Calculated properties

formula; space group; system; method; result
fluorite-type AuIn2; -; [111] axis strained uniaxially by -1.5%; HISS; "electronic DOS in a window of about ±0.2 eV centered on the Fermi energy 0.292 states/eV per atom; mean Fermi speed 14.03 10⁵ m/s"
ordered PbS0.5Se0.5; P4mm; -; r2SCAN+rVV10; "volumetric mass density 7.860 g cm⁻³; average nearest-neighbor distance 2.963 angstrom; length of lattice vector a 4.273 angstrom; lattice parameter c 6.079 angstrom; average distance from the Pb site to its 3 nearest neighbors 3.003 angstrom"